Simulation summary

* wurtzite GaN [P63mc], As on N's site next to Sc on Ga's site, charge +2, spin 1, about Cs symmetry, nucleus: Ga with 3 N at 1.89 to 1.91 Å and 1 As at 2.41 Å, 2.41 Å from the atom with the most spin, mean of 2 alike: HSE06 (remark: the isotropic part lacks core polarization) isotropic ⁶⁹Ga hyperfine coupling a -80.7 MHz, axial ⁶⁹Ga hyperfine coupling b (A∥ = a + 2b) 14.7 MHz